DFT results

Measurements on Na2Mo2O7 (Cmce) find a formation enthalpy of -2361 kJ/mol (orthorhombic, 298 K). With r2SCAN, we obtain for Na2Mo2O7 (space group Cmce) a formation energy per atom of -2.2 eV atom⁻¹.
With r2SCAN, we obtain for Na2Nb3Cl9 (space group C2/m) a formation energy per atom of -1.7 eV atom⁻¹.
With r2SCAN+rVV10, we obtain for NaAcPo2 (space group R-3m) a formation energy per atom of -1.4 eV atom⁻¹.
With r2SCAN+rVV10, we obtain for C10H22Cl2CuN2O8S2 (space group P-1) a formation energy per atom of -0.2 eV atom⁻¹.
With r2SCAN, we obtain for Zr2Ti5Ni2Al (space group P4/mbm) a formation energy per atom of -0.2 eV atom⁻¹.
With r2SCAN, we obtain for Sc5BTe4 (space group I4/m) a formation energy per atom of -1.2 eV atom⁻¹.
With r2SCAN, we obtain for RhPd14Pt (space group Amm2) a formation energy per atom of 0.0 eV atom⁻¹.
With r2SCAN, we obtain for Hf6CrGa2 (space group P-62m) a formation energy per atom of -0.2 eV atom⁻¹.
With r2SCAN+rVV10, we obtain for C6H6BiCl4N3 (space group P-1) a formation energy per atom of -0.3 eV atom⁻¹.
Calculations on KMgNiIO6 (space group P312) with r2SCAN yield a formation energy per atom of -1.4 eV atom⁻¹.
Calculations on Y3IrCu3 (space group C2/m) with r2SCAN yield a formation energy per atom of -0.4 eV atom⁻¹.
Calculations on C15H17N3OS (space group P-1) with r2SCAN+rVV10 yield a formation energy per atom of -0.1 eV atom⁻¹.
With r2SCAN, we obtain for TiNbV (space group P4/nmm) a formation energy per atom of 0.0 eV atom⁻¹.
With r2SCAN, we obtain for Au6Ga2Ge (space group C2/m) a formation energy per atom of 0.0 eV atom⁻¹.
With r2SCAN, we obtain for SrPdO(AsO4) (space group C2/c) a formation energy per atom of -1.7 eV atom⁻¹.
Calculations on CaY2Ga6 (space group P6/mmm) with r2SCAN yield a formation energy per atom of -0.7 eV atom⁻¹.